First-principles data

[r2SCAN+rVV10] TlZnSnCl5 [C2/c, No. 15]: average Bader charge of Tl = 0.79 e, average Bader charge of Zn = 1.18 e, average Bader charge of Sn = 1.37 e, average Bader charge of Cl = -0.67 e
[r²SCAN] Zr2Co3Cu [P63/mmc, No. 194]: worst-axis resistivity scaling figure of merit ρ0 × λ = 19.9 ×10⁻¹⁶ Ω m², current spin polarisation P = 36 %